At the HSE06 level, a (001)-oriented Ga6AuRu5 surface (Immm) (19.1 Å thick layer) shows a DOS within ~0.2 eV of E_F of 0.280 states/eV per atom.

At the HSE06 level, MoSi2-type AlAu2 (I4/mmm) shows a DOS within ~0.2 eV of E_F of 0.207 states/eV per atom and an average Fermi velocity of 13.24 10⁵ m/s.

According to LDA, a (11-20)-oriented Au3BaSi surface (R3m) (6.8 Å thick layer) (remark: doubtful: the cells may differ in a second way, such as a distortion that only some of them made, so their differences needn't come from the stated change) has a DOS within ~0.2 eV of E_F of 0.636 states/eV per atom.

At the HSEsol level, a (10-10)-oriented hexagonal SnTi3 surface (5.1 Å thick layer) shows a DOS within ~0.2 eV of E_F of 1.153 states/eV per atom.